DFT results

At the HSE06 level, BaSrY2O5 (space group P-1) (P-1 order with 100% unlike pairs) shows an energy relative to the Cm order of -2.271 meV/atom.

According to HSE06, BaAg2SiS3Se (space group Cmc21) has an energy relative to the Cm order of -0.294 meV/atom.

At the HSE06 level, LiCdInTe2Se (space group P1) (P1 order with 56% unlike pairs) shows an energy relative to the Cm order of 12.55 meV/atom.

At the MACE-MPA-0+D3(BJ) (machine-learned potential) level, Ga4SeS3 (space group C2/m) (C2/m order with 44% unlike pairs) shows an energy relative to the Cm order of -2.444 meV/atom.

According to r²SCAN+rVV10, HfTaNbWSi2 (space group Amm2) (remark: doubtful: it includes the strain energy of another functional's geometry) has an energy relative to the Cm order of 0.234 meV/atom.

At the r²SCAN level, InGaAl2N3P (space group Ima2) shows an energy relative to the Cm order of 13.17 meV/atom.

According to ωB97X, Ba2Sr2SnS5 (space group P1) (P1 order with 56% unlike pairs) (remark: doubtful: it includes the strain energy of another functional's geometry) has an energy relative to the Cm order of -17.48 meV/atom.

According to PET-OMat-S (machine-learned potential), Al2SSeTe (space group P1) (P1 order with 52% unlike pairs) has an energy relative to the Cm order of -11.17 meV/atom.

At the PBEsol level, Cu2ZnGeSTe3 (space group Aem2) shows an energy relative to the Cm order of 21.12 meV/atom.

At the r²SCAN-L level, Sb4O2S2TeSe (space group P-1) (P-1 order with 67% unlike pairs) (remark: doubtful: it includes the strain energy of another functional's geometry) shows an energy relative to the Cm order of 1.796 meV/atom.

At the LC-ωPBE level, Sr2BiSbO2S3 (space group P-1) (P-1 order with 80% unlike pairs) (remark: doubtful: it includes the strain energy of another functional's geometry) shows an energy relative to the Cm order of -1.495 meV/atom.

At the r²SCAN level, InAl4AsPSb3 (space group P1) (P1 order with 60% unlike pairs) shows an energy relative to the Cm order of 0.420 meV/atom.

At the Stillinger-Weber (force field) level, Cd2Zn2Hg2S3Se3 (space group P1) (P1 order with 50% unlike pairs) shows an energy relative to the Cm order of 2.004 meV/atom.

According to r²SCAN, Pt10NiPd (space group C2/m) (remark: doubtful: the cells may differ in a second way, such as a distortion that only some of them made, so their differences needn't come from the stated change) has an energy relative to the Cm order of -6.680 meV/atom.

According to PET-OMat-S (machine-learned potential), Ru2PdNiSiGe3 (space group Pm) (remark: doubtful: a label or description may not fit the structure that was computed) has an energy relative to the Cm order of 0.467 meV/atom.

According to r²SCAN, Mg2Cd2ZnS5 (space group P1) (P1 order with 50% unlike pairs) has an energy relative to the Cm order of 1.946 meV/atom.

According to PET-OMat-S (machine-learned potential), In2AsP (space group Pmn21) has an energy relative to the Cm order of -0.826 meV/atom.

According to LDA, CaMgAg3AuIn2 (space group R3m) (R3m order with 17% unlike pairs) (remark: doubtful: it includes the strain energy of another functional's geometry) has an energy relative to the Cm order of -3.302 meV/atom.

At the MS1 level, Sc4AsTeSe3 (space group P1) (P1 order) (remark: doubtful: it includes the strain energy of another functional's geometry) shows an energy relative to the Cm order of -6.075 meV/atom.

At the EAM (force field) level, FeCo2Ni2Pt (space group Amm2) (Amm2 order with 71% unlike pairs) shows an energy relative to the Cm order of 0.141 meV/atom.

At the PET-OMAD-S (machine-learned potential) level, Cu2HgPbS3Se (space group P1) (P1 order with 67% unlike pairs) shows an energy relative to the Cm order of -7.372 meV/atom.

At the HSE12 level, CuCdGaS3 (space group Cm) (P1 order with 57% unlike pairs) (remark: doubtful: it includes the strain energy of another functional's geometry) shows an energy relative to the Cm order of 11.25 meV/atom.

According to vdW-DF2, In4AlP3SbAs (space group Cc) (P1 order with 100% unlike pairs) (remark: doubtful: it includes the strain energy of another functional's geometry) has an energy relative to the Cm order of 0.921 meV/atom.

According to r²SCAN, Ge2Bi2Te5 (space group P1) (P1 order with 44% unlike pairs) has an energy relative to the Cm order of -2.713 meV/atom.